* cubic diamond (C), Os_C defect, charge +1, spin 1/2, about D2d symmetry, nucleus: C with 4 C at 1.54 to 1.56 Å, 2.97 Å from the atom with the most spin, mean of 8 alike: r2SCAN on HSE06 geometries (remark: another electronic state than HSE06's; in a test radical the isotropic part was over 25% off the all-electron value) ¹³C isotropic hyperfine parameter a_iso -0.95 MHz, ¹³C anisotropic hyperfine parameter b (A∥ = a + 2b) 0.67 MHz
* 4H-SiC, Cl_C–Sc_Si, 4H polytype, charge -1, spin 1/2, on the hexagonal site of C and the quasi-cubic site of Si, about C1 symmetry, nucleus: C with 4 Si at 1.83 to 1.90 Å, 1.83 Å from the atom with the most spin: PBEsol on HSE06 geometries ¹³C isotropic hyperfine parameter a_iso 26.6 MHz, ¹³C anisotropic hyperfine parameter b (A∥ = a + 2b) 1.57 MHz, N↑ − N↓ in the atom's Voronoi cell 0.029 electrons